DFT results

formula & theory & remark & transition-state C–C bond length for the bond being broken [Å] & magnitude of the imaginary vibrational wavenumber at the saddle point, slab kept rigid [cm-1] & total net Bader charge of the adsorbed species in the TS geometry [e] & ZPE(TS) − ZPE(reactant state) [eV] \\
\hline
CHCC(ads) → CH(ads) + C2(ads) on mixed-terminated (Al/Rh) RhAl(110) & rev-vdW-DF2 & - & 2.03 & 447 & -1.72 & -0.07 \\
CCC* → C2* + C* on Si-terminated NiSi2(111) & rev-vdW-DF2 & the surface itself rearranges & 2.46 & 200 & -3.73 & -0.06 \\
CH3CH* decomposition to CH3* and CH* over the N-terminated (10-11) facet of epsilon-TaN & rev-vdW-DF2 & - & 2.04 & 510 & -1.07 & -0.07 \\
CH3C(CH3)N(ads) → CH3CN(ads) + CH3(ads) on mixed-terminated (N/Ti) TiN(100) & rev-vdW-DF2 & - & 2.21 & 555 & -0.61 & -0.10 \\